Calculated properties

RuIr6Ni (space group No. 123), neutral Ru-on-Ni antisite, vs. pure elements, 32 atoms/cell by DFT-PBEsol -> formation energy -0.36 eV
SnPt2S2Se4 (space group No. 12), neutral Sn-on-Pt antisite, vs. pure elements, 27 atoms/cell by DFT (LDA) (remark: doubtful: it includes the strain energy of another functional's geometry) -> formation energy 0.00 eV